Relaxed structures from a DFT study of the reaction NH2* + H* → NH* + H2(g) (elimination from an adsorbed fragment; the group's H leaves with the other site's H, and its N atom bonds to that site) at two bonded surface atoms (In-NH2 and N-H) on otherwise clean InN(10-10)

They can include metastable forms and reference structures, such as a clean host or a free molecule. Learned potentials proposed many of the starting structures, and made any amorphous part.

A slab (H17In48N49), relaxed in r2SCAN+rVV10 with the first 48 atoms held:
114
Lattice="14.1508 0 0 0 11.4112 0 0 0 25" pbc="T T F"
H 0 5.147 6
H 3.538 5.147 6
H 7.075 5.147 6
H 10.613 5.147 6
H 0 10.852 6
H 3.538 10.852 6
H 7.075 10.852 6
H 10.613 10.852 6
H 0 2.487 6.701
H 3.538 2.487 6.701
H 7.075 2.487 6.701
H 10.613 2.487 6.701
H 0 8.193 6.701
H 3.538 8.193 6.701
H 7.075 8.193 6.701
H 10.613 8.193 6.701
In 0 0 7.658
In 3.538 0 7.658
In 7.075 0 7.658
In 10.613 0 7.658
N 0 2.165 7.658
N 3.538 2.165 7.658
N 7.075 2.165 7.658
N 10.613 2.165 7.658
In 0 5.706 7.658
In 3.538 5.706 7.658
In 7.075 5.706 7.658
In 10.613 5.706 7.658
N 0 7.87 7.658
N 3.538 7.87 7.658
N 7.075 7.87 7.658
N 10.613 7.87 7.658
In 1.769 2.853 8.68
In 5.307 2.853 8.68
In 8.844 2.853 8.68
In 12.382 2.853 8.68
N 1.769 5.018 8.68
N 5.307 5.018 8.68
N 8.844 5.018 8.68
N 12.382 5.018 8.68
In 1.769 8.558 8.68
In 5.307 8.558 8.68
In 8.844 8.558 8.68
In 12.382 8.558 8.68
N 1.769 10.723 8.68
N 5.307 10.723 8.68
N 8.844 10.723 8.68
N 12.382 10.723 8.68
N 5.31 2.137 10.698
N 8.824 2.147 10.714
N 12.384 2.134 10.71
N 1.788 2.152 10.711
In 1.76 5.65 10.731
In 8.846 5.643 10.739
In 5.309 5.663 10.724
In 12.382 5.651 10.742
N 1.765 7.828 10.702
N 5.305 7.834 10.699
N 8.844 7.823 10.703
N 12.382 7.833 10.704
In 1.759 11.384 10.724
In 5.309 11.374 10.725
In 8.853 11.378 10.725
In 12.383 11.364 10.738
In 0.01 2.842 11.707
In 3.574 2.845 11.747
In 10.605 2.835 11.708
In 7.074 8.535 11.694
In 0 8.552 11.698
In 3.535 8.554 11.681
In 10.611 8.551 11.695
N 3.533 10.699 11.725
N 7.081 10.686 11.728
In 7.043 2.841 11.756
N 0.003 4.999 11.781
N 3.547 5.012 11.769
N 7.06 5.005 11.782
N 10.613 4.991 11.772
N 0.003 10.708 11.77
N 10.612 10.706 11.768
N 0.014 2.129 13.798
N 3.575 2.128 13.788
N 7.062 2.119 13.807
N 10.61 2.115 13.799
In 3.442 5.719 13.817
N 0.002 7.81 13.782
N 7.041 7.824 13.797
N 10.614 7.807 13.777
N 3.55 7.873 13.784
In 3.474 11.384 13.8
In 7.15 11.37 13.801
In 0 5.653 13.9
In 7.122 5.653 13.861
In 10.619 5.652 13.887
In 10.619 11.369 13.889
In 14.143 11.384 13.886
In 8.843 8.678 14.548
In 12.38 8.697 14.545
In 1.812 2.982 14.564
In 8.825 2.982 14.577
In 12.384 2.992 14.559
In 1.754 8.719 14.551
In 5.307 8.806 14.56
N 8.851 5.013 14.845
N 12.383 5.014 14.842
N 5.26 5.163 14.832
N 1.763 10.737 14.833
N 8.854 10.699 14.827
N 12.384 10.716 14.829
N 5.309 10.87 14.769
N 1.775 5.014 14.867
In 5.327 2.226 15.138
N 5.29 4.419 15.922
H 4.355 4.416 16.363
